formula & system & theory & distance from the Cd atom to its nearest neighbour, Se (charge 0) [Å] & displacement of the Cd atom from the lattice site (charge 0) [Å] & distance from the Cd atom to its nearest neighbour, Se (charge -1) [Å] & displacement of the Cd atom from the lattice site (charge -1) [Å] & distance from the Cd atom to its nearest neighbour, Se (charge -2) [Å] & displacement of the Cd atom from the lattice site (charge -2) [Å] \\
\hline
orthorhombic GeSe & substitutional Cd impurity at the Ge site (Cd$_{\mathrm{Ge}}$) & DD-RSH-CAM & 2.69 & 0.45 & 2.76 & 0.43 & 2.79 & 0.48 \\